Computed values

According to r2SCAN meta-GGA, TbCl₂F (space group C2/c) has a highest polar LO phonon frequency of 524 cm⁻¹.